We ran DFT (r2SCAN) on Cr12Fe3S20 (P-1, No. 2) and found that its average QTAIM charge of Fe is 1.11 e, its average QTAIM charge of Cr is 1.37 e and its average QTAIM charge of S is -0.99 e.
We ran DFT (r2SCAN) on Ba2Rh2Zn (Immm, No. 71) and found that its absorptive part ε2 of the interband dielectric function averaged from 800 to 2500 nm is 24.
We ran r²SCAN+rVV10 on Ag2Se4V (P-42m, No. 111) and found that its optical absorption per unit volume of a small spherical particle in water between 400 and 700 nm is 13 μm²/μm³ and its optical absorption per unit volume of a small spherical particle in water between 700 and 1350 nm is 3.3 μm²/μm³.
We ran r²SCAN+rVV10 on Se2V (C2/m, No. 12) and found that its V 3d orbital occupancy per atom is 3.8, its mean energy of the filled vanadium 3d states measured from the Fermi level is -2.40 eV, its Se 4p orbital occupancy per atom is 4.4 and its mean energy of the filled selenium 4p states measured from the Fermi level is -3.15 eV.
We ran DFT (r2SCAN) on RbV5Se8 (C2/m) and found that its saturation magnetization is 0.38 T and its electron spin polarisation at εF is 100 %.
We ran r²SCAN+rVV10 on C22H20Mn2N4O12P2 (P-1, No. 2) and found that its elastic stiffness constant C11 is 32.5 GPa, its elastic stiffness constant C12 is 21.6 GPa, its elastic stiffness constant C13 is 9.7 GPa, its elastic stiffness constant C22 is 44.6 GPa, its elastic stiffness constant C23 is 11.3 GPa and its elastic stiffness constant C33 is 43.7 GPa.
We ran DFT (r2SCAN) on IrPdRe6 (P-6m2, No. 187) and found that its Drude plasma energy ħΩ_p is 4.63 eV, its rms Fermi velocity ⟨v_F²⟩^(1/2) is 4.87 ×10⁵ m/s, its ρ0λ product is 12.3 ×10⁻¹⁶ Ω m², its minimum plasma energy ħω_p is 4.57 eV, its maximum plasma frequency is 4.75 eV and its ρλ product along the best axis is 12.1 ×10⁻¹⁶ Ω m².
We ran DFT (r2SCAN) on CrNi3Rh12 (P4/mmm) and found that its Cr 3d orbital occupancy per atom is 4.9, its mean energy of the filled chromium 3d states measured from the Fermi level is -2.39 eV, its Ni 3d orbital occupancy per atom is 8.7, its mean energy of the filled nickel 3d states measured from the Fermi level is -2.22 eV, its Rh 4d orbital occupancy per atom is 8.2 and its mean energy of the filled rhodium 4d states measured from the Fermi level is -3.06 eV.
When CsH6KO10STe (P21/c, No. 14) is calculated with r²SCAN shifted to the HSE06 gap, the zero-frequency electronic refractive index is 1.57, the high-frequency dielectric constant ε∞ is 2.47, the n at 589 nm is 1.58, the optical birefringence (λ → ∞) is 0.011, the birefringence value (Δn) at λ = 589 nm is 0.011 and the Abbe number is 68.
When Ca8Pt2Sb (C2/m, No. 12) is calculated with DFT (r2SCAN), the density of states at the Fermi energy including spin-orbit interaction is 0.49 per eV per atom.
When LiLu2S3 (Immm) is calculated with DFT (r2SCAN), the ΔHf is -2.10 eV/atom.
We ran DFT (r2SCAN) on CrFeNi2 (P4/mmm, No. 123) and found that its reflectance at a wavelength of 450 nm is 66 %, its reflectance at a wavelength of 550 nm is 69 %, its reflectance at a wavelength of 633 nm is 68 % and its reflectance at a wavelength of 650 nm is 68 %.